Calculated properties

According to r2SCAN+rVV10, the 237Np Mössbauer effect in Rb3UNp3S8 (R-3m) has an isomer shift against NpAl2 (Np) of 21 mm/s.
According to r²SCAN, the 237Np Mössbauer effect in AgNpTiO6 (P-31c) has an isomer shift against NpAl2 (Np) of -75 mm/s.
At the r²SCAN level, the 237Np Mössbauer effect in Tl2NpBr2Cl4 (C2/m) shows an isomer shift against NpAl2 (Np) of -5 mm/s.
At the r2SCAN+rVV10 level, the 237Np Mössbauer effect in Rb2PaNpSe4 (P2/m) shows an isomer shift against NpAl2 (Np) of 24 mm/s.
At the r²SCAN level, the 237Np Mössbauer effect in SrScNpO6 (P-31c) shows an isomer shift against NpAl2 (Np) of -82 mm/s, a quadrupole coupling (Np) of 54.76 mm/s, a field gradient Vzz (Np) of 28.0 ×10²¹ V/m² and a field gradient's asymmetry (Np) of 0.00.
According to r²SCAN, the 237Np Mössbauer effect in Na2NpBr6 (P4_2/mnm) has an isomer shift against NpAl2 (Np) of -2 mm/s.
According to r2SCAN+rVV10, the 237Np Mössbauer spectrum of CsAuNpTe3 (Cmcm) has an isomer shift against NpAl2 (Np) of 9 mm/s.
At the r2SCAN+rVV10 level, the 237Np Mössbauer effect in Rb2Li2NpSe4 (C2/m) shows an isomer shift against NpAl2 (Np) of 0.00 mm/s.
According to r²SCAN, the 237Np Mössbauer effect in LiTlNpI6 (P-31c) has an isomer shift against NpAl2 (Np) of 2 mm/s.
At the r2SCAN+rVV10 level, the 237Np Mössbauer effect in RbNp2SbS8 (Cm) shows an isomer shift against NpAl2 (Np) of 2 mm/s.
At the r²SCAN level, the 237Np Mössbauer spectrum of SrNiNpS3 (Cmcm) shows an isomer shift against NpAl2 (Np) of 8 mm/s.
According to r2SCAN+rVV10, the 237Np Mössbauer effect in RbLiNpS3 (Cmcm) has an isomer shift against NpAl2 (Np) of -3 mm/s.